Computed values

| crystal | space group | functional | magnetization M [μ_B/atom] |
|---|---|---|---|
| Ti5NbNi4 | P4/mmm | r2SCAN | 0.0 |
| Ca₅Si₃F | No. 140 | r2SCAN | 0.1 |